Computed values

According to r²SCAN+rVV10, the reaction MoO2Cl2 → MoO2Cl* + Cl* (opening one of the surface's Si-Ge bonds) on Si0.5Ge0.5(100)-(2×1), with one H on each dimer atom (1.22 nm² cell) (remark: one random arrangement of the alloy) has a Mo–Ge separation at the saddle point for the bond that forms of 2.93 angstrom, a Cl–Si separation at the saddle point for the bond that forms of 2.30 angstrom, a Mo–Cl separation at the saddle point for the bond that breaks of 2.58 angstrom, a Ge–Si separation at the saddle point for the bond that breaks of 2.76 angstrom and a lower bound on the imaginary frequency along the reaction coordinate at the transition state of 113 cm-1.